Formula & Space group & Case & Functional & Result \\
\hline
BaMgSrTe3 & Cmcm & - & r2SCAN & hole mass (harmonic mean over directions) 0.537 m_e \\
Cd3HgSTe3 & Amm2 & - & HSE06 & computed band gap 0.53 eV \\
BrFr6ISe2 & P-6m2 & - & PBEsol & lowest optical phonon at the zone centre (negative if imaginary) -32.29 cm⁻¹; mean electronic relative permittivity 3.595; long-wavelength refractive index (mean over directions) 1.896 \\
CsRbAgSb & Ama2 & -1.5% biaxial strain in the (001) plane & rSCAN & computed band gap 1.53 eV \\